First-principles data

Task: estimate the r2SCAN+rVV10 with HSE06 band edges result for Pm3̄m SrTiO₃(110) on top of F4̄3m CuBr(110).
Answer: band offset VBM(SrTiO₃) − VBM(CuBr) -2.12 eV and band offset CBM(SrTiO₃) − CBM(CuBr) -0.975 eV

Q: What does r2SCAN+rVV10 with HSE06 band edges give for P4/mmm TlAlF₄(001) on top of C2/c BiVO₄(010)?
A: The band offset VBM(TlAlF₄) − VBM(BiVO₄) is 0.823 eV and the band offset CBM(TlAlF₄) − CBM(BiVO₄) is 2.95 eV.

Task: estimate the r2SCAN+rVV10 with HSE06 band edges result for I4₁/amd YVO₄(100) on top of R3̄m KSmS₂(0001) (remark: 4f levels left out).
Answer: band offset VBM(YVO₄) − VBM(KSmS₂) -3.88 eV and band offset CBM(YVO₄) − CBM(KSmS₂) -2.52 eV

Task: estimate the r2SCAN+rVV10 with HSE06 band edges result for P4̄3m Cu₃TaS₄(110) on top of Fm3̄m CaF₂(110).
Answer: band offset VBM(Cu₃TaS₄) − VBM(CaF₂) 4.11 eV and band offset CBM(Cu₃TaS₄) − CBM(CaF₂) -2.54 eV